DFT results

KLi2O3H3 [P2_1/m] by r2SCAN+rVV10 -> ⟨q_Bader⟩(K) 0.85 e, ⟨q_Bader⟩(Li) 0.89 e, ⟨q_Bader⟩(O) -1.43 e, ⟨q_Bader⟩(H) 0.56 e
AuRhGe2 [R-3m] by r2SCAN -> Au–Ge nearest-neighbor distance 2.47 Å, Rh–Ge nearest-neighbor distance 2.52 Å
ZnFe3 [P2/m] by r2SCAN -> formation enthalpy 0.01 eV/atom
CuCaSrS3 [Cmcm] by r2SCAN -> resistivity × MFP, worst axis 699 ×10⁻¹⁶ Ω m²
TiFe2Pd6 [Fmmm] by r2SCAN -> magnetization 0.64 T, Fermi-level spin polarization -26 %
UAc2Rb2Se6 [C2/m] by HSE06 -> theoretical minimum direct band gap 2.74 eV
C12H12O2S [P1] by r2SCAN+rVV10 -> number of electrons in occupied 2p states per C atom 2.8, VBM-referenced center of mass of the occupied C 2p partial DOS -5.22 eV, number of electrons in occupied 1s states per H atom 0.7, VBM-referenced center of mass of the occupied H 1s partial DOS -5.83 eV, number of electrons in occupied 2p states per O atom 4.4, VBM-referenced center of mass of the occupied O 2p partial DOS -4.25 eV
potassium hexachloromanganate(IV) (K2MnCl6) [Fm-3m] by r2SCAN+U -> mean-field transition temperature T_MF 7.5 K, Weiss constant θ -22 K, energy span of the magnon dispersion 2.6 meV, maximum magnon propagation speed 1.9 km s⁻¹ [experimental value: Curie-Weiss temperature = -30 K (K2PtCl6 type, powder, fit 63 to 295 K, magnetic susceptibility)]
Mg7Pd2Zn2 [C2/m] by r2SCAN -> Pd 4d contribution to N(E_F) in states per eV per Pd atom 0.089, Zn 3d contribution to N(E_F) in states per eV per Zn atom 0.004
Au3K2RbAs2 [R-3m] by r2SCAN+rVV10 -> mean Rb Bader volume 29.3 Å^3, mean K Bader volume 20.8 Å^3, mean Au Bader volume 27.1 Å^3, mean As Bader volume 33.0 Å^3
ordered K0.5Na0.5B6H6 [P1] by r2SCAN -> mean K Bader volume 22.4 Å^3, mean Na Bader volume 10.0 Å^3, mean B Bader volume 6.7 Å^3, mean H Bader volume 11.7 Å^3
IrCa2B [R3m] by r2SCAN+rVV10 -> Ca 3d contribution to N(E_F) in states per eV per Ca atom 0.47, Ir 5d contribution to N(E_F) in states per eV per Ir atom 0.41, B 2p contribution to N(E_F) in states per eV per B atom 0.24
Zn2Sr [I4_1/amd] by r2SCAN -> incompressibility 40 GPa
RbKMnCl6 [P312] by r2SCAN+U+rVV10 shifted to the HSE06 gap -> long-wavelength refractive index 1.78, electronic dielectric constant 3.18, n at 589 nm 1.92, Δn (long-wavelength limit) 0.000, optical anisotropy Δn (589 nm) 0.003, direct-transition absorption onset at α = 1 × 10⁴ cm⁻¹ 2.46 eV
Ba4O3F2 [C2/m] by r2SCAN -> density of states effective mass for electrons 0.96 mₑ, effective density of states in the conduction band at 300 K 2.4e+19 cm⁻³, CB1–CB2 separation 0.51 eV, m_h 5.8 mₑ, density-of-states mass m_d* for holes 10 mₑ, effective valence band density of states (300 K) 8.2e+20 cm⁻³
Pt2B [Pnma] by r2SCAN -> volume-specific absorption cross-section σ_abs/V of a small sphere in H₂O (400–700 nm) 15 μm²/μm³, volume-specific absorption cross-section σ_abs/V of a small sphere in H₂O (700–1350 nm) 6.6 μm²/μm³
Ga2AuPdBa [P4/nmm] by r2SCAN -> elastic stiffness C11 114 GPa, elastic stiffness C12 47.1 GPa, elastic stiffness C13 55.9 GPa, elastic stiffness C33 83.4 GPa, elastic stiffness C44 28.3 GPa, elastic stiffness C66 10.7 GPa
La2Ga3 [Cmcm] by r2SCAN -> V/N 25.6 Å³/atom
lithium scandium tetrafluoride (LiScF4) [I4_1/a] by r2SCAN shifted to the HSE06 gap -> refractive index perpendicular to the c axis at 589 nm 1.53, refractive index at 589 nm for light polarized along c 1.54
CsAcSe2O8 [P-3] by r2SCAN -> formation enthalpy -1.69 eV/atom
RbFrH2 [P4/mmm] by HSE06 -> theoretical minimum direct band gap 2.79 eV, theoretical E_g^SOC 2.70 eV, theoretical smallest same-k valence-to-conduction gap with SOC 2.70 eV
TlFeBr4 [Pnna] by r2SCAN+U+rVV10 -> energy above the convex hull 6 meV/atom, mass density 4.91 g cm⁻³, formation energy with SOC -0.741 eV/atom
ZnAuRhTa [P4mm] by r2SCAN -> imaginary part of the interband dielectric function at 3 eV 11, imaginary part of the interband dielectric function at 5 eV 9.8
MnLiCs2O4 [Cmc2_1] by r2SCAN+U -> band gap pressure coefficient 5.8 meV/GPa, theoretical bandgap volume deformation potential α_V -0.19 eV, theoretical hydrostatic deformation potential of the lowest direct gap (dE/d ln V) 0.09 eV, logarithmic volume derivative of the magnetic moment 0.05, bulk modulus (K) 32.5 GPa